Simulation summary

## Si(111), with one Cl on each top Si atom, recoil ejection of SiCl from the surface, kick 25° from the outward normal at a random open azimuth to the group SiCl as a whole, which has 3 Si-Si bonds to the surface and whose Si lies 2.06 Å below the highest atom, 1.15 nm² cell at 0 K, one trajectory after a recoil of 9.819 eV
r²SCAN molecular dynamics results
maximum atomic displacement in the slab as the SiCl clears the surface: 0.29 Å